DFT results

compound; case; theory; DOS within ~0.2 eV of EF [states/eV per atom]; strain-induced change in total energy [meV atom⁻¹]; average in-plane stress (tensile positive) [GPa]
H-phase AlTi2C; under biaxial strain of -1.5% in the (0001) plane; PBE; 0.371; 6.992; -5.355